First-principles data

r2SCAN with HSE06 band edges gives Al on Ti's site in Hf7TiO16 [P1] a transition level above valence band (0/-1) of 1.03 eV and a transition level below conduction band (0/-1) of 3.72 eV.

HSE06 hybrid DFT predicts that Al on Zn's site in Zn2Si2AsP3 [C2] has a transition level above valence band (+1/0) of 1.86 eV and a transition level below conduction band (+1/0) of 0.04 eV.

HSE06 hybrid DFT predicts that interstitial H in Sr2(CN2)Cl2 [C2/m] has a transition level above valence band (+1/-1) of 3.17 eV and a transition level below conduction band (+1/-1) of 2.30 eV.

HSE06 hybrid DFT gives a substitutional In impurity at the Zn site (In_Zn) in wurtzite ZnTe a transition level above valence band (+1/-1) of 1.81 eV and a transition level below conduction band (+1/-1) of 0.53 eV.

DD-RSH-CAM gives interstitial H (H_i) in Zr3Ba4O10 [I4/mmm] a transition level above valence band (+1/-1) of 4.20 eV and a transition level below conduction band (+1/-1) of 1.70 eV.

HSE06 hybrid DFT predicts that a substitutional N impurity at the O site (N_O) in Al2Ca2O5 [Fmmm] (Wyckoff position 16n (0.22, 0, 0.11)) has a transition level above valence band (+1/0) of 0.64 eV, a transition level below conduction band (+1/0) of 4.51 eV, a transition level above valence band (0/-1) of 2.02 eV and a transition level below conduction band (0/-1) of 3.13 eV.

r2SCAN with HSE06 band edges predicts that a substitutional C impurity at the O site (C_O) in bromellite (BeO) has a transition level above valence band (+1/0) of 3.12 eV, a transition level below conduction band (+1/0) of 6.46 eV, a transition level above valence band (0/-1) of 4.36 eV, a transition level below conduction band (0/-1) of 5.22 eV, a transition level above valence band (-1/-2) of 5.15 eV and a transition level below conduction band (-1/-2) of 4.43 eV.

r2SCAN+rVV10 with HSE06 band edges predicts that a vacancy on the vanadium sublattice (v_V) in V2O5 [Pnma] (4c position, (x, y, z) = (0.37, 0.25, 0.02)) (remark: further charges may be stable) has a transition level above valence band (+3/+2) of 0.52 eV, a transition level below conduction band (+3/+2) of 3.04 eV, a transition level above valence band (+2/0) of 1.50 eV, a transition level below conduction band (+2/0) of 2.06 eV, a transition level above valence band (0/-1) of 1.81 eV and a transition level below conduction band (0/-1) of 1.75 eV.